Calculated properties

CsSnCl3 (R3m) by a fit to the RPA's screening (on r²SCAN's bands) → screening wave vector 1.11 Å⁻¹
Mg5CaP4 (P-3m1, no. 164) by a fit to the RPA's screening (on r²SCAN's bands) → screening wave vector 1.19 Å⁻¹
Cs2RbHgH4F (I4/mcm) by a fit to the RPA's screening (on r²SCAN's bands) → screening wave vector 1.19 Å⁻¹
AgTlI2 (I4/mcm, no. 140) by a fit to the RPA's screening (on r²SCAN's bands) → screening wave vector 1.20 Å⁻¹